DFT results

Formula, Symmetry, Functional, Theoretical bandgap energy [eV]
monoclinic ZrTa3SiGe3Te4, Cm, HSE12s, 0.00